DFT results

| Compound | Case | Method | Remark | Result |
|---|---|---|---|---|
| hydrolytic scission of the Si–Si bond of the silicon model cluster Si(OH)<sub>3</sub>-SiH<sub>3</sub> in water with assistance from ethylenediamine (EDA) | 3 extra explicit H2O, [etchant] = 1 M, associative pathway | LC-ωPBE-D3(BJ)/SMD//B3LYP-D4 | this method missed its lab check; the change with temperature is unreliable | base-10 logarithm of the per-bond Eyring rate in s⁻¹ at 80 °C and an etchant concentration of 1 mol L⁻¹ 3.6 |
| oxidative reaction of H<sub>2</sub>O<sub>2</sub> with the Ge–H bond of GeH<sub>2</sub>(SiH<sub>3</sub>)–H (a molecular model of SiGe) in aqueous medium | oxidation in a single elementary step, 1 molar etchant, 3 more waters included explicitly | ωB97M-V/C-PCM//B3LYP-D4 | this method missed its lab check; the change with temperature is unreliable; B3LYP-D4 and ωB97M-V disagree, so the saddle may be misplaced; probably too high, as this functional overestimates saddles with a long O-O bond; ωB97M-V's barriers for Ge and SiGe are far above those from measured etch rates | base-10 logarithm of the per-bond Eyring rate in s⁻¹ at 80 °C and an etchant concentration of 1 mol L⁻¹ -14.3 |
| Si–N bond rupture upon H<sub>3</sub>PO<sub>4</sub> attack on the silicon nitride model compound Si(NH<sub>2</sub>)(OH)<sub>2</sub>-N(SiH<sub>3</sub>)<sub>2</sub> in aqueous media | 3 extra explicit H2O, [etchant] = 1 M, associative pathway | LC-ωPBE-D3(BJ)/SMD//B3LYP-D4 | this method missed its lab check; the change with temperature is unreliable; probably overstates the barrier, as another protonated group would leave first; ωB97M-V's Si-N barriers are far below those from measured etch rates | base-10 logarithm of the per-bond Eyring rate in s⁻¹ at 80 °C and an etchant concentration of 1 mol L⁻¹ 6.2; base-10 logarithm of the per-bond Eyring rate in s⁻¹ at 160 °C and an etchant concentration of 1 mol L⁻¹ 6.8 |
| water-induced Ge–O bond scission in the SiGe-oxide model cluster Ge(OH)<sub>2</sub>F-OSiH<sub>3</sub> in aqueous media | associative mechanism, in pure water, 3 extra water molecules treated explicitly | ωB97M-V/C-PCM//B3LYP-D4 | this method missed its lab check; the change with temperature is unreliable | log10 of the per-bond transition state theory rate in s⁻¹ at 80 °C in pure H2O 8.1; log10 of the per-bond transition state theory rate in s⁻¹ at 160 °C in pure H2O 7.4 |
| aqueous cleavage of the Ge-N bond of Ge(OH)3-NHGeH3 (a cluster model of germanium oxynitride) by HF with H3O⁺ | 3 additional explicit water molecules, 1 M preassociated etchant, associative pathway | r2SCAN-D4/SMD//B3LYP-D4 | this method missed its lab check; the change with temperature is unreliable | log10(k<sub>Eyring</sub>/s⁻¹) per bond at 80 °C with 1 mol/L pre-associated etchant 4.4 |
| the aqueous oxidation of the Ge-H bond of GeH(GeH3)2-H (a cluster model of germanium) by H2O2 with H3O⁺ | 3 further explicit waters, etchant at 1 mol/L, its parts already together, one-step oxidation | LC-ωPBE-D3(BJ)/SMD//B3LYP-D4 | this method missed its lab check; the change with temperature is unreliable; ωB97M-V's barriers for Ge and SiGe are far above those from measured etch rates | log10(k<sub>Eyring</sub>/s⁻¹) per bond at 80 °C with 1 mol/L pre-associated etchant -9.4 |
| the aqueous cleavage of the Si-O bond of Si(OH)3-OAl(OH)2(H2O) (a cluster model of a silicate of Al) by acid hydrolysis with H3O⁺ | 3 further explicit waters, etchant at 1 mol/L, associative path | PBE0-D3(BJ)/SMD//B3LYP-D4 | this method missed its lab check; the change with temperature is unreliable; the metal has fewer neighbors than in many solids, so may react far more easily than its film; the metal may hold too few waters; forms with a further bridge, which can be much lower, were left out | base-10 logarithm of the per-bond Eyring rate in s⁻¹ at 80 °C and an etchant concentration of 1 mol L⁻¹ 0.6; base-10 logarithm of the per-bond Eyring rate in s⁻¹ at 160 °C and an etchant concentration of 1 mol L⁻¹ 1.9 |
| aqueous Al-N scission with HBr as the etching species (Al(OH)<sub>2</sub>(H<sub>2</sub>O)-NHAl(OH)<sub>2</sub>(H<sub>2</sub>O) cluster for AlN) | with 3 extra waters treated explicitly, 1 mol L⁻¹ preassembled etchant, direct pathway involving no adduct | ωB97M-V/C-PCM//B3LYP-D4 | this method missed its lab check; the change with temperature is unreliable; the metal has fewer neighbors than in many solids, so may react far more easily than its film; the metal may hold too few waters; ωB97M-V's barriers on metals are below measured ones; forms with a further bridge, which can be much lower, were left out | log10(k<sub>Eyring</sub>/s⁻¹) per bond at 80 °C with 1 mol/L pre-associated etchant 4.5 |
| Nb–O bond cleavage in NbO(OH)2-ONbO(OH)2 (a cluster model of Nb2O5) by HCl in aqueous solution | 1 M pre-complexed etchant, +3 explicit H2O, new metal-ligand bond forms first | PBE0-D3(BJ)/SMD//B3LYP-D4 | this method missed its lab check; the change with temperature is unreliable; the metal has fewer neighbors than in many solids, so may react far more easily than its film; the metal may hold too few waters; ωB97M-V's barriers on metals are below measured ones; forms with a further bridge, which can be much lower, were left out | log10(k<sub>Eyring</sub>/s⁻¹) per bond at 80 °C with 1 mol/L pre-associated etchant 6.2 |
| Si–H bond cleavage in SiF<sub>3</sub>-H by HF<sub>2</sub>⁻ in aqueous solution | 3 extra explicit H2O, [etchant] = 1 M, associative pathway | r2SCAN-D4/SMD//B3LYP-D4 | this method missed its lab check; the change with temperature is unreliable; rough, as its top isn't a saddle | base-10 logarithm of the per-bond Eyring rate in s⁻¹ at 80 °C and an etchant concentration of 1 mol L⁻¹ 7.7 |
| cleavage of the Zn–O bond in the Zn(OH)(H<sub>2</sub>O)<sub>2</sub>–OZn(OH)(H<sub>2</sub>O)<sub>2</sub> cluster (a model of In, Ga, Zn or Sn oxide, e.g. IGZO or ITO) by aqueous OH⁻ | with 3 extra water molecules treated explicitly, 1 mol L⁻¹ etchant, via hydrolysis | LC-ωPBE-D3(BJ)/SMD//B3LYP-D4 | this method missed its lab check; the change with temperature is unreliable; the metal has fewer neighbors than in many solids, so may react far more easily than its film; the metal may hold too few waters; ωB97M-V's barriers on metals are below measured ones; forms with a further bridge, which can be much lower, were left out | base-10 logarithm of the per-bond Eyring rate in s⁻¹ at 80 °C and an etchant concentration of 1 mol L⁻¹ 6.1 |
| aqueous Ge-O scission with H<sub>3</sub>PO<sub>4</sub> as the etching species (Ge(OH)<sub>3</sub>-OGe(OH)<sub>3</sub> cluster for GeO<sub>2</sub>) | 3 extra explicit H2O, [etchant] = 1 M, associative pathway | r2SCAN-D4/SMD//B3LYP-D4 | this method missed its lab check; the change with temperature is unreliable | base-10 logarithm of the per-bond Eyring rate in s⁻¹ at 80 °C and an etchant concentration of 1 mol L⁻¹ 8.2; base-10 logarithm of the per-bond Eyring rate in s⁻¹ at 160 °C and an etchant concentration of 1 mol L⁻¹ 6.6 |
| splitting of the Si–O linkage of Si(NH<sub>2</sub>)(OH)<sub>2</sub>-OSiH<sub>3</sub> (a molecular model of silicon oxynitride) by the HF<sub>2</sub>⁻ anion in aqueous media | 3 extra explicit H2O, [etchant] = 1 M, associative pathway | PBE0-D3(BJ)/SMD//B3LYP-D4 | this method missed its lab check; the change with temperature is unreliable; probably overstates the barrier, as another protonated group would leave first | base-10 logarithm of the per-bond Eyring rate in s⁻¹ at 80 °C and an etchant concentration of 1 mol L⁻¹ 3.3 |
| breaking of the Ta-O bond in a cluster model of Ta<sub>2</sub>O<sub>5</sub>, TaO(OH)<sub>2</sub>-OTaO(OH)<sub>2</sub>, on reaction with OH⁻ in the aqueous phase | with 3 extra water molecules treated explicitly, 1 mol L⁻¹ etchant, via hydrolysis | ωB97M-V/C-PCM//B3LYP-D4 | this method missed its lab check; the change with temperature is unreliable; the metal has fewer neighbors than in many solids, so may react far more easily than its film; the metal may hold too few waters; ωB97M-V's barriers on metals are below measured ones; forms with a further bridge, which can be much lower, were left out | base-10 logarithm of the per-bond Eyring rate in s⁻¹ at 80 °C and an etchant concentration of 1 mol L⁻¹ -1.9 |
| aqueous cleavage of the Si-O bond of Si(OH)2(O⁻)-OSiH3 (a cluster model of SiO2 in an alkali) by acid hydrolysis with H3O⁺ | 3 extra explicit H2O, [etchant] = 1 M, associative pathway | DLPNO-CCSD(T)/CBS//B3LYP-D4 plus ωB97M-V/SMD solvation | this method missed its lab check; the change with temperature is unreliable | base-10 logarithm of the per-bond Eyring rate in s⁻¹ at 80 °C and an etchant concentration of 1 mol L⁻¹ 0.2; base-10 logarithm of the per-bond Eyring rate in s⁻¹ at 160 °C and an etchant concentration of 1 mol L⁻¹ 2.2 |
| Si–N bond cleavage by aqueous HF<sub>2</sub>⁻ in the silicon nitride cluster model Si(NHSiH<sub>3</sub>)(NH<sub>2</sub>)<sub>2</sub>-NHSiH<sub>3</sub> | 3 extra explicit H2O, [etchant] = 1 M, associative pathway | ωB97M-V/C-PCM//B3LYP-D4 | this method missed its lab check; the change with temperature is unreliable; probably overstates the barrier, as another protonated group would leave first; ωB97M-V's Si-N barriers are far below those from measured etch rates | base-10 logarithm of the per-bond Eyring rate in s⁻¹ at 80 °C and an etchant concentration of 1 mol L⁻¹ 3.5 |
| the aqueous cleavage of the Ti-N bond of Ti(OH)3-NHTi(OH)3 (a cluster model of the oxidised surface of a nitride of Ti) by HF2⁻ with NH4⁺ | 3 further explicit waters, etchant at 1 mol/L, its parts already together, a path on which the metal first binds the new group | LC-ωPBE-D3(BJ)/SMD//B3LYP-D4 | this method missed its lab check; the change with temperature is unreliable; the metal has fewer neighbors than in many solids, so may react far more easily than its film; the metal may hold too few waters; ωB97M-V's barriers on metals are below measured ones; forms with a further bridge, which can be much lower, were left out | log10(k<sub>Eyring</sub>/s⁻¹) per bond at 80 °C with 1 mol/L pre-associated etchant 9.2 |
| the aqueous cleavage of the Si-O bond of Si(OSiH3)2(OCH3)-OSiH3 (a cluster model of SiO2) by water | 3 further explicit waters, in pure water, associative path | ωB97M-V/C-PCM//B3LYP-D4 | this method missed its lab check; the change with temperature is unreliable | log10 of the per-bond transition state theory rate in s⁻¹ at 80 °C in pure H2O -2.4; log10 of the per-bond transition state theory rate in s⁻¹ at 160 °C in pure H2O -1.5 |
| aqueous cleavage of the Si-Sb bond of SiH2(OH)-SbH2 (a cluster model of antimony-doped silicon) by HF2⁻ | 3 extra explicit H2O, [etchant] = 1 M, associative pathway | DLPNO-CCSD(T)/CBS//B3LYP-D4 plus ωB97M-V/SMD solvation | this method missed its lab check; the change with temperature is unreliable; the vibrations don't confirm a saddle | base-10 logarithm of the per-bond Eyring rate in s⁻¹ at 80 °C and an etchant concentration of 1 mol L⁻¹ 3.3 |
| NH<sub>3</sub>-promoted aqueous-phase hydrolysis of the Si-O linkage in the Si(OH)<sub>2</sub>F-OSi(OH)<sub>3</sub> cluster representing SiO<sub>2</sub> | 3 extra explicit H2O, [etchant] = 1 M, associative pathway | ωB97M-V/C-PCM//B3LYP-D4 | this method missed its lab check; the change with temperature is unreliable | base-10 logarithm of the per-bond Eyring rate in s⁻¹ at 80 °C and an etchant concentration of 1 mol L⁻¹ 4.5 |
| H<sub>2</sub>SO<sub>4</sub>-promoted aqueous-phase hydrolysis of the Si-O linkage in the Si(OSiH<sub>3</sub>)<sub>2</sub>(OH)-OSiH<sub>3</sub> cluster representing SiO<sub>2</sub> | 3 additional explicit water molecules, 1 M preassociated etchant, associative pathway | LC-ωPBE-D3(BJ)/SMD//B3LYP-D4 | this method missed its lab check; the change with temperature is unreliable | log10(k<sub>Eyring</sub>/s⁻¹) per bond at 80 °C with 1 mol/L pre-associated etchant 0.2; log10(k<sub>Eyring</sub>/s⁻¹) per bond at 160 °C with 1 mol/L pre-associated etchant 0.6 |
| aqueous In-Sb scission with H<sub>3</sub>PO<sub>4</sub> as the etching species (InCl<sub>2</sub>(H<sub>2</sub>O)-SbH<sub>2</sub> cluster for InSb) | 3 additional explicit H₂O, etchant at 1 mol L⁻¹, path starting with binding of the new group at the metal center | ωB97M-V/C-PCM//B3LYP-D4 | this method missed its lab check; the change with temperature is unreliable; the metal has fewer neighbors than in many solids, so may react far more easily than its film; the metal may hold too few waters; ωB97M-V's barriers on metals are below measured ones | base-10 logarithm of the per-bond Eyring rate in s⁻¹ at 80 °C and an etchant concentration of 1 mol L⁻¹ -4.5; base-10 logarithm of the per-bond Eyring rate in s⁻¹ at 160 °C and an etchant concentration of 1 mol L⁻¹ -3.2 |
| Si–C bond cleavage in the SiC or SiCO cluster model Si(CH<sub>2</sub>SiH<sub>3</sub>)<sub>2</sub>F-CH<sub>2</sub>SiH<sub>3</sub> by OH⁻ in aqueous solution | 3 extra explicit H2O, [etchant] = 1 M, associative pathway | ωB97M-V/C-PCM//B3LYP-D4 | this method missed its lab check; the change with temperature is unreliable | base-10 logarithm of the per-bond Eyring rate in s⁻¹ at 80 °C and an etchant concentration of 1 mol L⁻¹ -2.7 |
| silicon–hydrogen bond cleavage by the OH⁻ ion in water for silicon modeled as a Si(SiH<sub>3</sub>)F<sub>2</sub>-H cluster | 3 extra explicit H2O, [etchant] = 1 M, associative pathway | LC-ωPBE-D3(BJ)/SMD//B3LYP-D4 | this method missed its lab check; the change with temperature is unreliable | base-10 logarithm of the per-bond Eyring rate in s⁻¹ at 80 °C and an etchant concentration of 1 mol L⁻¹ 1.1 |
| aqueous cleavage of the Si-Si bond of SiH(OSiH3)(SiH3)-SiH3 (a cluster model of silicon's native oxide) by water | associative mechanism, in pure water, 3 extra water molecules treated explicitly | r2SCAN-D4/SMD//B3LYP-D4 | this method missed its lab check; the change with temperature is unreliable | log10 of the per-bond transition state theory rate in s⁻¹ at 80 °C in pure H2O -3.7; log10 of the per-bond transition state theory rate in s⁻¹ at 160 °C in pure H2O -2.2 |
| wet-etch reaction in which HCl in water breaks the Si-Si bond of silicon modeled as a Si(SiH<sub>3</sub>)(OH)<sub>2</sub>-SiH<sub>3</sub> cluster | with 3 extra waters treated explicitly, 1 mol L⁻¹ preassembled etchant, direct pathway involving no adduct | DLPNO-CCSD(T)/CBS//B3LYP-D4 plus ωB97M-V/SMD solvation | this method missed its lab check; the change with temperature is unreliable | log10(k<sub>Eyring</sub>/s⁻¹) per bond at 80 °C with 1 mol/L pre-associated etchant -5.5 |
| aqueous YF<sub>2</sub>(H<sub>2</sub>O)-OY(OH)<sub>2</sub>(H<sub>2</sub>O) + F⁻ reaction (Y–O cleavage, Y<sub>2</sub>O<sub>3</sub> cluster model) | 3 additional explicit H₂O, etchant at 1 mol L⁻¹, path starting with binding of the new group at the metal center | LC-ωPBE-D3(BJ)/SMD//B3LYP-D4 | this method missed its lab check; the change with temperature is unreliable; the metal has fewer neighbors than in many solids, so may react far more easily than its film; the metal may hold too few waters; ωB97M-V's barriers on metals are below measured ones; forms with a further bridge, which can be much lower, were left out | base-10 logarithm of the per-bond Eyring rate in s⁻¹ at 80 °C and an etchant concentration of 1 mol L⁻¹ 6.4 |
| aqueous cleavage of the Si-H bond of SiH(SiH3)2-H (a cluster model of silicon) by HO2⁻ (keeping its O-O bond) | 3 extra explicit H2O, [etchant] = 1 M, associative pathway | PBE0-D3(BJ)/SMD//B3LYP-D4 | this method missed its lab check; the change with temperature is unreliable | base-10 logarithm of the per-bond Eyring rate in s⁻¹ at 80 °C and an etchant concentration of 1 mol L⁻¹ 1.7 |
| hydrolytic Si–O bond scission in water for the SiH(OH)<sub>2</sub>–OSiH<sub>3</sub> cluster model of hydrogen silsesquioxane (HSQ) | associative mechanism, in pure water, 3 extra water molecules treated explicitly | LC-ωPBE-D3(BJ)/SMD//B3LYP-D4 | this method missed its lab check; the change with temperature is unreliable | log10 of the per-bond transition state theory rate in s⁻¹ at 80 °C in pure H2O -0.6; log10 of the per-bond transition state theory rate in s⁻¹ at 160 °C in pure H2O 0.2 |
| aqueous cleavage of the Si-O bond of Si(C2H5)(OH)2-OSiH3 (a cluster model of a low-k film or a silane's monolayer) by OH⁻ | 3 extra explicit H2O, [etchant] = 1 M, associative pathway | r2SCAN-D4/SMD//B3LYP-D4 | this method missed its lab check; the change with temperature is unreliable | base-10 logarithm of the per-bond Eyring rate in s⁻¹ at 80 °C and an etchant concentration of 1 mol L⁻¹ 2.6 |
| the aqueous cleavage of the Si-N bond of SiF3-NHSiH3 (a cluster model of silicon nitride) by HF2⁻ with NH4⁺ | 3 further explicit waters, etchant at 1 mol/L, its parts already together, associative path | LC-ωPBE-D3(BJ)/SMD//B3LYP-D4 | this method missed its lab check; the change with temperature is unreliable; rough, as its top isn't a saddle; ωB97M-V's Si-N barriers are far below those from measured etch rates | log10(k<sub>Eyring</sub>/s⁻¹) per bond at 80 °C with 1 mol/L pre-associated etchant 7.4 |
| Si–Si hydrolysis of Si(SiH<sub>3</sub>)F<sub>2</sub>-SiH<sub>3</sub> (silicon cluster model, aqueous, NH<sub>3</sub>-assisted) | 3 extra explicit H2O, [etchant] = 1 M, associative pathway | LC-ωPBE-D3(BJ)/SMD//B3LYP-D4 | this method missed its lab check; the change with temperature is unreliable | base-10 logarithm of the per-bond Eyring rate in s⁻¹ at 80 °C and an etchant concentration of 1 mol L⁻¹ 3.8 |